With RPBE on rescaled r2SCAN geometries, we obtain for a freestanding 0.69 nm (110) film of AlPt in P2₁3, cubic (12 atomic layers, both faces Al-terminated and cut 0.65 Å above the next Al/Pt layer, 300 K, current along [001]) (remark: not checked against measurements) a width-normalized ballistic conductance at ΔEF = -0.2 eV of 4.88 G₀/nm, a width-normalized ballistic conductance at ΔEF = -0.1 eV of 4.51 G₀/nm, a width-normalized ballistic conductance at ΔEF = +0.1 eV of 4.82 G₀/nm and a width-normalized ballistic conductance at ΔEF = +0.2 eV of 4.18 G₀/nm.
With DFT-r2SCAN, we obtain for a freestanding 0.61 nm (110) film of nickel monoaluminide in Pm-3m, cubic (3 atomic layers, with 8.6 Cl atoms/nm² adsorbed in an ordered layer on the top face, 300 K, current along [1-10]) (remark: not checked against measurements; the adsorbed atoms are so close that they probably repel and overlap) a ballistic-limit G/W of 4.73 G₀/nm, a Sharvin conductance per unit area of 0.604 ×10¹⁵ S/m², a Sharvin conductance per unit area relative to the bulk value of 0.588, an electrical conductivity normalized to the bulk value for the same constant relaxation time of 0.356 and a G_bal/G_bal,clean along the same crystal direction of 0.709.
With PBEsol on rescaled r2SCAN geometries, we obtain for a free-standing 1.83 nm thick (100) film of ZrN in Fm-3m (8 atomic layers, 300 K, current along [011]) (remark: not checked against measurements) a ballistic-limit G/W of 24.3 G₀/nm, a Sharvin conductance per unit area of 1.03 ×10¹⁵ S/m², a Sharvin conductance per unit area relative to the bulk value of 0.904 and an electrical conductivity normalized to the bulk value for the same constant relaxation time of 0.831.
With DFT-r2SCAN, we obtain for a freestanding 1.43 nm (0001) film of molybdenum monophosphide in P-6m2, hexagonal (9 atomic layers, both faces Mo-terminated, 300 K, current along [11-20]) (remark: not checked against measurements) a ballistic-limit G/W of 9.47 G₀/nm, a Sharvin conductance per unit area of 0.513 ×10¹⁵ S/m², a Sharvin conductance per unit area relative to the bulk value of 0.855 and an electrical conductivity normalized to the bulk value for the same constant relaxation time of 0.535.
With RPBE on rescaled r2SCAN geometries, we obtain for a freestanding 3.05 nm (10-10) film of elemental ruthenium in P6₃/mmc, hexagonal (26 atomic layers, both faces Ru-terminated and cut 0.78 Å above the next layer, 300 K, current along [0001]) (remark: not checked against measurements; functionals differ widely on its moments) a width-normalized ballistic conductance at ΔEF = -0.2 eV of 49.8 G₀/nm, a width-normalized ballistic conductance at ΔEF = -0.1 eV of 47.9 G₀/nm, a width-normalized ballistic conductance at ΔEF = +0.1 eV of 44.9 G₀/nm and a width-normalized ballistic conductance at ΔEF = +0.2 eV of 46.8 G₀/nm.
With PBEsol on rescaled r2SCAN geometries, we obtain for a freestanding 1.24 nm (111) film of nickel disilicide in Fm-3m, cubic (12 atomic layers, both faces Si-terminated and cut 0.78 Å above the next Ni layer, 300 K, current along [1-21]) (remark: not checked against measurements) a ballistic-limit G/W of 8.57 G₀/nm, a Sharvin conductance per unit area of 0.533 ×10¹⁵ S/m², a Sharvin conductance per unit area relative to the bulk value of 0.877 and an electrical conductivity normalized to the bulk value for the same constant relaxation time of 0.818.
Calculations on a freestanding 0.45 nm (110) film of tungsten silicide in I4/mmm, tetragonal (2 atomic layers, 300 K, current along [1-10]) with PBEsol + non-self-consistent spin-orbit coupling on rescaled r2SCAN geometries (remark: not checked against measurements) yield a ballistic-limit G/W of 3.38 G₀/nm, a Sharvin conductance per unit area of 0.577 ×10¹⁵ S/m², a Sharvin conductance per unit area relative to the bulk value of 4.37 and an electrical conductivity normalized to the bulk value for the same constant relaxation time of 1.83.
Calculations on a freestanding 1.9 nm (10-10) film of osmium in P6₃/mmc, hexagonal (16 atomic layers, both faces Os-terminated and cut 0.79 Å above the next layer, 300 K, current along [1-210]) with PBEsol on rescaled r2SCAN geometries (remark: not checked against measurements; functionals differ widely on its moments) yield a ballistic-limit G/W of 28.0 G₀/nm, a Sharvin conductance per unit area of 1.15 ×10¹⁵ S/m², a Sharvin conductance per unit area relative to the bulk value of 0.964 and an electrical conductivity normalized to the bulk value for the same constant relaxation time of 0.786.